DFT results

- trigonal In8Cu5Au3 (space group P-3m1, #164): SevenNet-0 (machine-learned potential) C44 19.57 GPa, ν_H 0.400, polycrystalline longitudinal elastic wave velocity v_l 3.091 km s⁻¹, S-wave velocity of the polycrystalline material 1.261 km s⁻¹, elastic-constant Debye temperature T_D 155.0 K
- Mg2Zn3O5 (space group R3m): SevenNet-0 (machine-learned potential) C44 35.60 GPa
- tetragonal Co4VSi10 (space group I4/mmm, #139): MACE-MPA-0 (machine-learned potential) C44 94.83 GPa
- rhombohedral GdB3C3 (space group R3m, #160): PET-OMat-S (machine-learned potential) C44 54.16 GPa
- tetragonal NbTiSr2O6 (space group P4/mmm, #123): MACE-MPA-0 (machine-learned potential) C44 76.34 GPa
- TiWC (space group P3m1): PET-OMat-S (machine-learned potential) C44 86.59 GPa, ν_H 0.297, polycrystalline longitudinal elastic wave velocity v_l 5.852 km s⁻¹, S-wave velocity of the polycrystalline material 3.145 km s⁻¹, elastic-constant Debye temperature T_D 448.4 K
- face-centered cubic scandium: DFT-PBEsol C44 35.24 GPa
- rhombohedral ZnMgSe2 (space group R-3m, #166): DFT-PBEsol (remark: doubtful: the cell is unstable against strain in DFT) C44 38.93 GPa, ν_H 0.257, polycrystalline longitudinal elastic wave velocity v_l 4.814 km s⁻¹, S-wave velocity of the polycrystalline material 2.755 km s⁻¹, elastic-constant Debye temperature T_D 337.5 K